Calculated properties

| compound | symmetry | case | method | remark | result |
|---|---|---|---|---|---|
| the reaction Hf(NH)Br2* → HfNBr2* + H* on Hf/N-terminated HfN(100) | - | - | optB88-vdW//rev-vdW-DF2 | this method puts whole depositions too far uphill; the program warned about an electronic state | reaction energy (each species adsorbed separately) -0.08 eV |
| bare α-Al2O3(0001) | - | ordered monolayer of the sulfonic acid C4H10O3S (R-SO3H → RSO3* + H*, R = butyl, H* on a surface anion), 5.11 molecules per nm², 1 per cell | optB88-vdW on rev-vdW-DF2 geometries | not checked against measurements | reaction energy per molecule (from the uncoated surface and the gas, negative if favourable) -2.97 eV |
| non-crystalline SiO2 with 4.1 surface OH groups per square nanometer | - | HfCl4 adsorbed on a full inhibitor layer of butanoic acid (bound by nPrCOOH + OH* → C4H7O2* + H2O; 3.4 per nm²), 1.45 nm² cell | HSE06-D3(BJ)//r2SCAN+rVV10 | not checked against measurements; one patch of a glass that a learned potential made; the slab has a lower form | molecular adsorption energy (negative if bound) -1.65 eV |
| two-atom system of uncharged Co and Cd in free space | - | lowest electronic state found | scalar-relativistic r2SCAN | - | energy of the next electron configuration found above the lowest (0.4 Å apart) 0.40 eV; energy of the next electron configuration found above the lowest (0.45 Å apart) 0.09 eV; energy of the next electron configuration found above the lowest (0.9 Å apart) 0.55 eV; energy of the next electron configuration found above the lowest (1 Å apart) 0.14 eV; energy of the next electron configuration found above the lowest (1.1 Å apart) 0.06 eV; energy of the next electron configuration found above the lowest (1.2 Å apart) 0.31 eV |
| bare W(110) versus amorphous HfO2 with 6.7 OH per nm² | - | initial uptake of tetrakis(dimethylamido)hafnium after the inhibitor 3-hexyne (100 Pa; a full layer wherever it stays), precursor at 10 Pa | transition-state theory on optB88-vdW//r2SCAN+rVV10 (no better than guessing on published processes) | r2SCAN+rVV10 missed its lab check on sticking probabilities; first steps on ideal surfaces, not a film's selectivity; one patch of a glass that a learned potential made; this approach missed its lab check on selectivity; uptake on W(110) is rough | log10 of the uptake rate on W(110) over that on HfO2 (150 °C) -20.1; log10 of the uptake rate on W(110) over that on HfO2 (250 °C) -18.3; log10 of the uptake rate on W(110) over that on HfO2 (350 °C) -17.1 |
| HfO2:(Al,F) in the polar Pca2₁ phase, 6.25% cation-site Al and 3.12% anion-site F | - | stress-free, one quasi-random Hf30Al2O62F2 cell | r2SCAN+rVV10 | - | mean Born effective charge of Al 3.38 e; mean Born effective charge of Hf 5.15 e; mean Born effective charge of O -2.55 e; mean Born effective charge of F -1.52 e |
| hexagonal InN | - | In-site Sb | DD-RSH-CAM | a further charge may be stable; this method missed its lab check | highest stable charge 2 e; lowest stable charge 0.00 e |
| YMgZn | P-62m | r2SCAN structure | PBEsol + Boltzmann transport with a constant mean free path | the same calculation in r2SCAN missed its lab check; so anisotropic that a polycrystal's value can lie far from the mean | ordinary weak-field Hall coefficient at 295 K (negative if electron-like) (field along a) -0.022 ×10⁻¹⁰ m³/C; ordinary weak-field Hall coefficient at 295 K (negative if electron-like) (field along c) 17.5 ×10⁻¹⁰ m³/C; ordinary weak-field Hall coefficient at 295 K (negative if electron-like) (averaged over directions) 5.81 ×10⁻¹⁰ m³/C |